DFT results

formula; space group; functional; remark; mixing energy relative to ZrSnS4 and HfSnS4 in the P3m1 structure [meV atom⁻¹]
hafnium zirconium tin sulfide HfZrSn2S8; Cm, no. 8; optB88-vdW; doubtful: it includes the strain energy of another functional's geometry; 0.495